{"formula": "YInSeS", "sg": "P-6m2", "xc": "r²SCAN+rVV10", "enthalpy of formation [eV per atom]": -1.56}
{"formula": "Sc₄Ru₂CuZn", "sg": "R-3m", "xc": "r²SCAN", "number of electrons in occupied 3d states per Zn atom": 9.9, "mean energy of the filled zinc 3d states measured from the Fermi level [eV]": -7.45}
{"formula": "Na₂CoCl₆", "sg": "P2₁/c", "xc": "r²SCAN+U", "depth of the opposite-spin VBM below the overall VBM [eV]": 0.03, "conduction band edge splitting ΔE_c between spin channels [eV]": 1.10}
{"formula": "In₂Al", "sg": "C2/c", "xc": "r²SCAN", "free-carrier plasma energy without interband screening [eV]": 8.94, "smallest eigenvalue of the unscreened plasma frequency tensor [eV]": 8.78, "energy of the lowest plasmon mode [eV]": 11.88, "LSPR quality factor −ε′/ε″ (λ = 633 nm)": 2.2, "solar-weighted absorptance of an optically thick sample [%]": 11, "VLT (10 nm film) [%]": 12}
{"formula": "KPuO₂", "sg": "P6₃/mmc", "xc": "r²SCAN shifted to the HSE06 gap", "ordinary-ray index of refraction at a wavelength of 589 nm": 3.07, "refractive index along the c axis at 589 nm": 2.12}
{"formula": "BiRhTe", "sg": "Pmn2₁", "xc": "r²SCAN", "ε_2 at 3 eV excluding the intraband (Drude) term": 19, "ε_2 at 5 eV excluding the intraband (Drude) term": 7.2}
{"formula": "Mg2Ir3PtSn4", "sg": "P-4m2", "xc": "r²SCAN", "free-carrier plasma energy without interband screening [eV]": 3.80, "smallest eigenvalue of the unscreened plasma frequency tensor [eV]": 3.17, "energy of the lowest plasmon mode [eV]": 14.98, "LSPR quality factor −ε′/ε″ (λ = 633 nm)": 0.04, "solar-weighted absorptance of an optically thick sample [%]": 42, "VLT (10 nm film) [%]": 23}
{"formula": "RaSr3Cl8", "sg": "I4/mmm", "xc": "r²SCAN+rVV10", "ΔE(VB1–VB2) [eV]": 0.00}
{"formula": "Y₂MgIn₃", "sg": "Fmmm", "xc": "r²SCAN", "theoretical band gap E_g [eV]": 0.00}
{"formula": "CrPN₃", "sg": "Amm2", "xc": "HSE06", "theoretical smallest valence-to-conduction band separation at the same k-point [eV]": 0.77}
{"formula": "Sc4InC2As", "sg": "P-6m2", "xc": "r²SCAN", "Sc 3d PDOS at E_F (states/eV/Sc atom)": 0.30, "In 5s PDOS at E_F (states/eV/In atom)": 0.069, "In 5p PDOS at E_F (states/eV/In atom)": 0.68, "C 2p PDOS at E_F (states/eV/C atom)": 0.036, "As 4s PDOS at E_F (states/eV/As atom)": 0.007, "As 4p PDOS at E_F (states/eV/As atom)": 0.52}
{"formula": "Y₂CoNiSi₄", "sg": "Amm2", "xc": "r²SCAN", "mean Bader atomic volume of yttrium [Å^3]": 14.6, "mean Bader atomic volume of cobalt [Å^3]": 15.0, "mean Bader atomic volume of nickel [Å^3]": 15.1, "mean Bader atomic volume of silicon [Å^3]": 17.4}
{"formula": "MnPd₃Zn₂", "sg": "Cmmm", "xc": "r²SCAN", "number of electrons in occupied 3d states per Mn atom": 5.4, "mean energy of the filled manganese 3d states measured from the Fermi level [eV]": -3.55, "number of electrons in occupied 4d states per Pd atom": 9.5, "mean energy of the filled palladium 4d states measured from the Fermi level [eV]": -3.47, "number of electrons in occupied 3d states per Zn atom": 10, "mean energy of the filled zinc 3d states measured from the Fermi level [eV]": -7.55}
{"formula": "Sr2FeRuO6", "sg": "C2/m", "xc": "r²SCAN+U", "conduction-band effective mass at 4° from the c axis [m_0]": 1.5, "effective mass of electrons at an angle of 4° to the normal of the (100) plane [m_0]": 2.4, "m_e*[010] [m_0]": 4.4}
{"formula": "MgZrZn₁₁", "sg": "C2/m", "xc": "r²SCAN", "V_zz(Mg) [×10²¹ V/m²]": 1.10, "η_Q(Mg)": 0.45, "magnitude of C_Q(Mg) [MHz]": 5.28, "highest Mg NQR frequency [MHz]": 1.53, "V_zz(Zr) [×10²¹ V/m²]": 1.69, "η_Q(Zr)": 0.98}
{"formula": "Rb2ClF6", "sg": "I4/mmm", "xc": "r²SCAN", "maximum spin moment within an atomic sphere [Bohr magnetons]": 0.29}
{"formula": "hexagonal lithium cadmium borate", "xc": "HSE06", "theoretical band gap E_g [eV]": 3.89}
{"formula": "ordered Y₃GeTe₁.₅S₀.₅", "sg": "C2/m", "xc": "r²SCAN+rVV10", "ε_2 at 3 eV excluding the intraband (Drude) term": 7.3, "ε_2 at 5 eV excluding the intraband (Drude) term": 9.1}
{"formula": "AuGaS₂", "sg": "Cc", "xc": "r²SCAN", "electron effective mass m* [m_0]": 0.42}
{"formula": "Mg₉InAl₂", "sg": "P4/mmm", "xc": "r²SCAN", "reflectivity (450 nm) [%]": 85, "reflectivity (550 nm) [%]": 84, "reflectivity (633 nm) [%]": 82, "reflectivity (650 nm) [%]": 82}
{"formula": "TiNbMoPd", "sg": "P4mm", "xc": "r²SCAN", "theoretical band gap E_g [eV]": 0.00}
{"formula": "Ti₄MnFe", "sg": "P4/mmm", "xc": "r²SCAN", "site-projected magnetic moment of Mn [Bohr magnetons]": -0.35, "site-projected magnetic moment of Fe [Bohr magnetons]": -1.64}
{"formula": "Mn₄Zn₅", "sg": "I4/mmm", "xc": "r²SCAN", "mean Bader atomic volume of manganese [Å^3]": 13.5, "mean Bader atomic volume of zinc [Å^3]": 14.5}
{"formula": "K2Ni12As7", "sg": "P-6", "xc": "r²SCAN", "ε′(633 nm)": -6.2, "imaginary part of the dielectric function at 633 nm": 18}